YRu2Si2 (I4/mmm)
functional: DFT (PBE)
N(E) within ~0.2 eV of EF: 0.502 states/eV per atom

GeZnSSe (P-6m2)
functional: rev-vdW-DF2
ΔEf: -0.38 eV/atom

In3Ga2AlP6 (C222, no. 21)
functional: PET-OMAD-S (machine-learned potential)
Debye characteristic temperature from elastic data: 333.8 K

Cd2Bi2Te5 (P-3m1), +1.5% uniaxial strain along [1-100]
functional: rev-vdW-DF2
remark: doubtful
N(E) within ~0.2 eV of EF: 0.097 states/eV per atom

CaPbNb2O6 (Amm2)
functional: DFT (PBEsol)
a: 4.037 Å
b lattice parameter: 7.928 Å
cell parameter along the c axis: 7.943 Å
mass density: 6.912 g/cm^3
mean NN distance: 2.129 Å
shortest center-to-vertex distance in the Ca coordination polyhedron: 2.545 Å

Ge13Si (R3m, no. 160), +1.5% biaxial strain in the (10-10) plane
functional: PBEsol0
calculated Eg: 1.07 eV

WMo2N3 (C2/m, no. 12), C2/m order with 33% unlike pairs
functional: DFT (PBEsol)
volume: 9.9 Å^3/atom

TiTaRuNi (F-43m, no. 216), at 2 GPa
functional: DFT (PBE)
N(E) within ~0.2 eV of EF: 0.961 states/eV per atom
average electron speed at the Fermi level: 3.364 10⁵ m/s

LiCoV3O8 (C2/m)
functional: PBE+U
a: 10.28 Å
b lattice parameter: 5.908 Å
cell parameter along the c axis: 5.986 Å
angle between the a and c axes of the conventional cell: 122.1 degrees

Sr2TiSnO6 (Fm-3m, no. 225)
functional: LAK
volume: 12.9 Å^3/atom

RuNi3Si4 (R3, no. 146)
functional: optB88-vdW
N(E) within ~0.2 eV of EF: 0.329 states/eV per atom

LiBaAs (P-6m2, no. 187), -1.2% biaxial strain in the (0001) plane
functional: GW (G0W0 from PBEsol)
calculated Eg: 1.06 eV

RbNaHI (P4mm, no. 99), +2% uniaxial strain along [001]
functional: GW (G0W0 from LDA)
calculated Eg: 5.31 eV

ordered Al0.5In0.5GaZnO4 (Pm, no. 6), -1.5% uniaxial strain along [100]
functional: DFT (PBEsol)
a: 5.518 Å
b lattice parameter: 3.235 Å
cell parameter along the c axis: 8.746 Å
mass density: 5.864 g/cm^3
mean NN distance: 1.934 Å
shortest center-to-vertex distance in the O coordination polyhedron: 1.845 Å

ZrNbN2 (P-6m2, no. 187), on the lattice of TiNbN2
functional: DFT (PBEsol)
N(E) within ~0.2 eV of EF: 0.340 states/eV per atom
average electron speed at the Fermi level: 4.807 10⁵ m/s

ordered In0.5Al0.5As0.5Sb0.5 (Pmm2, no. 25)
functional: DFT (PBE)
remark: without LO-TO splitting
highest-frequency Γ mode without LO–TO splitting: 318 1/cm